First-principles data

Task: estimate the PBE0-D3(BJ)//ωB97X-D3(BJ) result for the gas-phase silylation NiCp2 + SiH4 → Ni(SiH3)Cp + CpH (remark: not checked against measurements).
Answer: enthalpic barrier at 298 K from infinitely separated reactants along the triplet reaction path 142.1 kJ mol⁻¹

Q: What does rev-vdW-DF2 give for Pt(MeCp)Me3 adsorbed on TiN(111), with a full layer of O in the places of the next N, and H on one O in three (non-dissociative adsorption, θ = 1.08 nm⁻²) (remark: not checked against measurements; an idealized termination)?
A: The adsorption energy (negative if bound) is -0.78 eV.

Q: What does r2SCAN-D4//ωB97X-D3(BJ) give for F⁻ production by DEA to gas-phase SnFBr2 with SnBr2 as the neutral fragment (remark: not checked against measurements)?
A: The thermodynamic threshold (T = 0 K) is -0.13 eV.

Q: What does DFT-r2SCAN give for tetragonal CaNi2P2 (I4/mmm, no. 139) (remark: not checked against measurements)?
A: The P-p fraction of the projected DOS at the Fermi energy is 30 % and the P d-state weight in the summed PDOS at EF is 1 %.

Q: What does DD-PBE0 on HSE06 geometries give for N on O's site next to interstitial H in bixbyite In2O3 (Ia-3) (charge +1, spin 1/2, about C1 symmetry, nucleus: In with 5 O at 2.14 to 2.32 Å and 1 N at 2.15 Å, 2.15 Å from the atom with the most spin) (remark: this charge is never the stable one)?
A: The spin density integrated over the atom's Voronoi cell is -0.005 electrons.

Task: estimate the LAK on r2SCAN geometries result for an O atom (bonded to 2 In, 1 Ga and 1 Zn; 3.03 Å from the defect) at interstitial H (charge -1; as a hydroxyl; nearest metals Zn at 2.4 Å, Zn at 2.5 Å, Zn at 2.6 Å, In at 2.6 Å and Ga at 2.8 Å) in InGaZnO4 with an amorphous structure (remark: such values missed their lab check; a learned potential made the glass; it may ionize in a larger cell; metals trap two of the electrons, and in HSE06 such forms are almost never as stable as charge +1).
Answer: C_Q(¹⁷O) 1.69 MHz

Q: What does r2SCAN on HSE06 geometries give for the C_Si-Sn_Si complex in α-quartz SiO2 (charge +1, spin 1/2, about C1 symmetry, nucleus: Si with 4 O at 1.60 to 1.67 Å, 1.67 Å from the atom with the most spin)?
A: The spin density integrated over the atom's Voronoi cell is -0.008 electrons.

Task: estimate the r2SCAN+rVV10 result for polar Pca2₁ ZrO2 containing Mg on 6.25% of cation sites together with compensating O-site vacancies on 3.12% of O sites ((001)-oriented film at +2% biaxial strain, single Zr30Mg2O62 special quasirandom structure).
Answer: effective coordination number of Mg 5.3, mean bond distance of Mg to its bonded neighbours 2.104 Å, effective coordination number of Zr 6.4, mean bond distance of Zr to its bonded neighbours 2.147 Å, effective coordination number of O 3.3 and mean bond distance of O to its bonded neighbours 2.146 Å

Task: estimate the PBE0-D3(BJ)//ωB97X-D3(BJ) result for the gas-phase dissociative electron attachment e⁻ + P(iPr)Cl2 → PCl2 + iPr⁻ (remark: not checked against measurements).
Answer: thermodynamic threshold (T = 0 K) 3.07 eV

Task: estimate the HSE06-D3(BJ)//r2SCAN+rVV10 result for the etch step (*Si)2(*SiH)SiF + HF(g) → (*Si)2SiF2 + *SiH2 (HF breaking the Si-Si dimer bond; doped with As; As in place of a subsurface Si, two bonds from the site) on H-terminated Si(100)-(2×1) (one H per dimer atom) (supercell cross-section 1.18 nm²) (remark: r2SCAN+rVV10 missed its lab check on barriers; a state is metallic, and so sensitive to the k-mesh; for very heavy doping, and the dopant's effect is uncertain by about 0.1 eV; its electronic state is in doubt).
Answer: forward barrier from the adsorbed state 1.59 eV, relative TS energy (separated reactants = 0) 1.26 eV and back-reaction barrier 2.50 eV

Q: What does HSE06+rVV10 on r2SCAN+rVV10 geometries give for isolated Co atom on a suspended pristine 1T-HfS2 monolayer (remark: the same calculation in r2SCAN+rVV10 missed its lab check)?
A: The binding energy at the most stable site, relative to the free atom (positive = bound) is 2.68 eV and the saddle-point energy for permeation relative to the free atom is -0.20 eV.

Task: estimate the r2SCAN+rVV10 result for one Re atom on free-standing pristine monolayer 1T-PtS2 (at the transition state for passing through).
Answer: perpendicular distance from the mid-plane of the sheet 0.49 Å, net atomic charge of Re from Bader analysis 1.20 e, shortest Re–S distance d_min 2.21 Å, shortest Re–Pt distance d_min 2.55 Å and energy penalty for distorting the sheet 7.08 eV

Q: What does ωB97M-V//ωB97X-D3(BJ) give for the gas-phase ion-pair formation e⁻ + SiH(NEt2)2 → SiH(NEt2)⁻ + NEt2⁺ (rearranged) + e⁻ (remark: not checked against measurements)?
A: The thermodynamic threshold (T = 0 K) is 7.13 eV.

Q: What does r2SCAN+rVV10 give for one Na atom on free-standing pristine monolayer 1H-MoS2, at 6% biaxial tension (where it lands) (remark: the spin state depends on the k-mesh)?
A: The μ_Na (Hirshfeld) is 0.00 μB and the total magnetisation is 1 μB.

Task: estimate the DFT-HSE06 result for the Se_N defect in AlN (remark: a less sure level; may be too shallow; the host's gap may be too narrow; this method missed its lab check).
Answer: donor level (+/0) above Ev 5.23 eV and donor level (+/0) below Ec 0.37 eV

Task: estimate the r2SCAN+rVV10 result for the band of the bend of OH bonded to two Hf (mixed with the Hf-O stretch of OH bonded to two Hf; the 5th highest in wavenumber of 5 such; one mode per cell) at the reacting site after the step O-HfCl3* + H2O → O-HfCl2(OH)* + HCl (earlier: HfCl4 binds at O-H and loses Cl as HCl) on hydroxylated monoclinic HfO2(-111) with terminal and bridging OH densities of 2.3 and 2.3 nm⁻² respectively (supercell cross-section 1.3 nm²) (remark: not checked against measurements; the product may have lower forms).
Answer: per-cell infrared absorption intensity for light polarized normal to the surface 13 km/mol

Task: estimate the rev-vdW-DF2 result for adsorbed AlHI2 on Al-terminated θ-CuAl2(001) (remark: this method missed its lab check).
Answer: adsorption energy E_ads (negative = bound) -2.03 eV and ΔEf (vs. Al(s), HI(g), H2(g)) -3.45 eV

Q: What does HSE06 on r2SCAN geometries give for a Zn atom (neighbours O at 1.89, 1.91 and 2.01 Å; nearest metal Zn at 2.76 Å; 2.25 Å from the defect) at an O vacancy (charge +1; the missing O was bonded to 1 Ga and 3 Zn; nearest metals Ga at 1.6 Å, Zn at 2.3 Å, Zn at 2.4 Å, Zn at 2.5 Å and Ga at 3.5 Å) in amorphous gallium-zinc oxide (1:2 Ga:Zn) (remark: not checked against measurements; a learned potential made the glass; the isotropic part lacks core polarization; this form is never the stable one in HSE06)?
A: The zinc-67 isotropic hyperfine constant is 95.0 MHz, the ⁶⁷Zn hyperfine coupling Axx (smallest-magnitude principal value) is 86.0 MHz, the principal value of A(⁶⁷Zn) with the second-largest magnitude is 89.0 MHz and the largest-magnitude principal component of the zinc-67 hyperfine interaction is 111 MHz.

Q: What does DFT-PBEsol give for the band of the rock of CH3 bonded to N (mixed with the skeletal bend at N bonded to two C and two Ru; Hf-N stretch of N bonded to two C and Hf; the 4th highest in wavenumber of 4 such; 2 modes per cell) at the reacting site after the step Hf(NMe2)4 → Hf(NMe2)3* + NMe2* on Ru(0001) with no preadsorbed species (supercell cross-section 1.0 nm²) (remark: not checked against measurements; the product may have lower forms)?
A: The per-cell infrared absorption intensity for light polarized normal to the surface is 4.0 km/mol.

Task: estimate the transition-state theory on rev-vdW-DF2//r2SCAN+rVV10 result for the reaction MoO2Br2 → MoO2Br2* (between the inhibitors) at a full inhibitor layer of bis(dimethylamino)dimethylsilane (bound by SiMe2(NMe2)2 → SiC6H17N2* + ½ H2; 2.0 per nm²) on Mo (110), bare (1.54 nm² supercell, gas pressure 10 Pa) (remark: not checked against measurements; from a constrained structure, not a true saddle; the adsorbed precursor is ionized, so this holds only at about one per cell; the inhibitors move aside, over an unknown barrier; the top may be a constrained point on the way into the layer; with estimated vibrations).
Answer: base-10 logarithm of the per-site net rate in s⁻¹ at 250 °C, assuming no competing reactions 4.1, base-10 logarithm of the per-site net rate in s⁻¹ at 400 °C, assuming no competing reactions 4.0 and base-10 logarithm of the per-site net rate in s⁻¹ at 550 °C, assuming no competing reactions 3.6

Task: estimate the rev-vdW-DF2//r2SCAN+rVV10 result for initially bare GaAs(110), after adsorbing 8.9 Cl per nm² (1.35 nm² cell) (remark: a rebuilt layer, which a real surface needn't reach; r2SCAN+rVV10 missed its lab check on level shifts).
Answer: ΔV_vac relative to the unmodified surface, referenced to the bulk-like potential in the slab interior 0.95 eV

Q: What does RPBE on rescaled PBEsol geometries give for gold as a solute on the (111) face of cubic Ni (Fm-3m, no. 225) (substitutional Au in the Ni edge row of a close-packed step (type B, triangular microfacet), Au–Au spacing 7.3 Å along the step, unreconstructed vicinal (332) with 11.3 Å terraces)?
A: The atomic magnetic moment of gold is 0.0 μB.

Q: What does RPBE on rescaled r2SCAN geometries give for a free-standing (010) slab, 1.09 nm thick, of orthorhombic TiSi (Pnma, no. 62) (number of atomic layers N = 6) (remark: not checked against measurements)?
A: The excess energy with respect to bulk at 0 K is 0.300 eV per atom and the energy relative to bulk, normalised to the nominal surface area (T = 0 K) is 1.74 J/m2.

Q: What does DFT-r2SCAN give for an In atom (bonded to 5 O; to 6 O without the defect; 3.06 Å from the defect) at interstitial H (charge +1; as a hydroxyl; nearest metals Ga at 2.4 Å, Ga at 2.4 Å, In at 2.9 Å, In at 3.1 Å and Ga at 3.1 Å) in amorphous In-Ga-Zn oxide (In:Ga:Zn = 2:2:1) (remark: such values missed their lab check, which had only other elements; a learned potential made the glass)?
A: The ¹¹⁵In nuclear quadrupole coupling constant (C_Q) is 164 MHz and the η (EFG) is 0.57.

Q: What does r2SCAN+rVV10 give for NH3 adsorbed on Cu(100), with half a layer of Cl in fourfold hollows (c(2×2)) (non-dissociative adsorption, θ = 0.99 nm⁻²) (remark: not checked against measurements)?
A: The adsorption energy (negative if bound) is -0.17 eV.

Q: What does DFT-r2SCAN give for a Ga atom (bonded to 4 O; 3.64 Å from the defect) at interstitial H (charge -1; as a hydroxyl; nearest metals Ga at 2.5 Å, Ga at 2.5 Å, Zn at 2.6 Å, Zn at 2.7 Å and Ga at 3.1 Å) in amorphous gallium-zinc oxide (2:1 Ga:Zn) (remark: not checked against measurements; a learned potential made the glass; metals trap two of the electrons, and in HSE06 such forms are almost never as stable as charge +1; includes a lasting rearrangement of the glass; without the cell's charged background, about 0.2 eV higher per unit of positive charge; with the core hole its sign may differ)?
A: The Ga 1s binding energy shift without final-state effects, relative to the Ga average in the defect-free film is -0.06 eV and the initial-state Ga 1s core-level binding energy shift relative to the same atom in the defect-free structure is 0.12 eV.

Task: estimate the transition-state theory on r2SCAN+rVV10 result for the reaction HfCl4 → HfCl3* + Cl* at a full inhibitor layer of 1,3-diisopropylimidazol-2-ylidene (bound by IiPr → C9H15N2* + ½ H2; 1.3 per nm²), less one molecule per cell, on W (110), bare (1.48 nm² supercell, gas pressure 10 Pa) (remark: not checked against measurements; from a constrained structure, not a true saddle; with estimated vibrations).
Answer: log10 of the prefactor of the reaction from the adsorbed state in s⁻¹ at 250 °C 13.1 and decadic logarithm of the rate coefficient in s⁻¹ for reaction out of the adsorbed state at 250 °C 8.1

Q: What does BEEF-vdW on rescaled rev-vdW-DF2 geometries give for substitutional Ni on one Si site 0.5 Å below the Si-terminated (112) surface of tetragonal MoSi2 (remark: the same calculation in rev-vdW-DF2 missed its lab check on pure metals; metastable, as a structure with a displaced host atom lies lower)?
A: The energy change on replacing one Si with Ni (solid Si and ferromagnetic solid Ni reservoirs) is 0.19 eV and the energy of the impurity at this site relative to the same kind of site 4.4 Å deep (negative means more stable here) is -1.56 eV.

Task: estimate the ωB97X-D3(BJ) result for gaseous La(SiH3)3⁺ (doublet, rearranged, cation of: tris(silyl)lanthanum).
Answer: ZPE 2.040 eV

Task: estimate the LAK on r2SCAN geometries result for an O atom (bonded to 2 In and 1 Ga; 2.92 Å from the defect) at interstitial H (charge -1; as a hydroxyl; nearest metals In at 2.4 Å, In at 2.5 Å, In at 2.6 Å, Ga at 2.8 Å and In at 3.1 Å) in amorphous indium-gallium oxide (2:1 In:Ga) (remark: such values missed their lab check; a learned potential made the glass; the structure isn't a minimum in HSE06; it may ionize in a larger cell; metals trap two of the electrons, and in HSE06 such forms are almost never as stable as charge +1).
Answer: C_Q(¹⁷O) 3.46 MHz

Task: estimate the binary-encounter-Bethe (BEB) theory on Hartree-Fock orbitals with an ωB97M-V threshold result for gaseous SiH(NsBu2) (name: (di-sec-butylamido)hydridosilicon) (remark: not checked against measurements).
Answer: Maxwellian-averaged ionization rate coefficient at an electron temperature of 2 eV 8.9e-16 m³/s, Maxwellian-averaged ionization rate coefficient at an electron temperature of 3 eV 6e-15 m³/s, Maxwellian-averaged ionization rate coefficient at an electron temperature of 5 eV 3.6e-14 m³/s and Maxwellian-averaged ionization rate coefficient at an electron temperature of 10 eV 1.8e-13 m³/s

Task: estimate the PBEsol (partly with r2SCAN force constants) + T-matrix and Boltzmann transport result for the Ti_Si defect in beta-Si3N4 (1e20 neutral defects per cm³ at 300 K, in the relaxation time approximation) (remark: the same calculation in r2SCAN missed its lab check; this method makes the pure crystal's conductivity far too high).
Answer: frequency at which the cumulative κL reaches 50% of its total 3.4 THz and phonon mean free path (MFP) at which cumulative κ reaches 50% of the total 260 nm